crystal  symmetry  functional  result
Mg5Ag5Ga2  C2/m  DFT (r2SCAN)  Im ε_inter at ħω = 0.5 eV 94; Im ε_inter at ħω = 0.75 eV 72; Im ε_inter at ħω = 1 eV 49; Im ε_inter at ħω = 1.25 eV 38; Im ε_inter at ħω = 1.5 eV 31; Im ε_inter at ħω = 2 eV 21
Ta4RhC2  #63  DFT (r2SCAN)  Im ε_inter at ħω = 0.5 eV 80; Im ε_inter at ħω = 0.75 eV 57; Im ε_inter at ħω = 1 eV 48; Im ε_inter at ħω = 1.25 eV 30; Im ε_inter at ħω = 1.5 eV 26; Im ε_inter at ħω = 2 eV 23
MgCrB4  I-4m2  DFT (r2SCAN)  Im ε_inter at ħω = 3 eV 11; Im ε_inter at ħω = 5 eV 13
Sr3Mg2Zn4  #12  DFT (r2SCAN)  Im ε_inter at ħω = 0.5 eV 104; Im ε_inter at ħω = 0.75 eV 55; Im ε_inter at ħω = 1 eV 36; Im ε_inter at ħω = 1.25 eV 26; Im ε_inter at ħω = 1.5 eV 17; Im ε_inter at ħω = 2 eV 12
Mg2Pd4SnBi  #166  DFT (r2SCAN)  Im ε_inter at ħω = 3 eV 14; Im ε_inter at ħω = 5 eV 6.9
Y4SnCBi  #63  DFT (r2SCAN)  Im ε_inter at ħω = 0.5 eV 28; Im ε_inter at ħω = 0.75 eV 23; Im ε_inter at ħω = 1 eV 15; Im ε_inter at ħω = 1.25 eV 11; Im ε_inter at ħω = 1.5 eV 9.6; Im ε_inter at ħω = 2 eV 12
Nb3Te  #223  DFT (r2SCAN)  Im ε_inter at ħω = 3 eV 27; Im ε_inter at ħω = 5 eV 7.5
CuGa2Te4  #111  r²SCAN+rVV10  Im ε_inter at ħω = 0.5 eV 12; Im ε_inter at ħω = 0.75 eV 4.9; Im ε_inter at ħω = 1 eV 2.2; Im ε_inter at ħω = 1.25 eV 2.0; Im ε_inter at ħω = 1.5 eV 2.0; Im ε_inter at ħω = 2 eV 1.8